Simulation summary

crystal  space group  case  functional  result
tetragonal Hf3CN2(110) surface  I4/mmm  6.9 Å thick film  PET-OMAD-S (machine-learned potential)  surface energy per unit area 1.63 J/m^2
cubic SnSe2(001) surface  Fd-3m  5.5 Å thick film  PBE  average distance from each atom to its closest neighbor 2.636 Å; slab thickness between the outermost nuclei 3.074 Å; smallest interatomic separation 2.628 Å
orthorhombic FeCo2Pt(110) surface  Pmmm  4.2 Å thick film  PBE  DOS near E_F (about ±0.2 eV) 0.979 states/eV per atom; degree of spin polarisation around E_F -59.34 %; largest local spin magnetic moment μ_spin 2.844 Bohr magnetons
cubic MnZn(110) surface  Pm-3m  8.3 Å thick film  PBEsol  average distance from each atom to its closest neighbor 2.560 Å; slab thickness between the outermost nuclei 6.714 Å; smallest interatomic separation 2.557 Å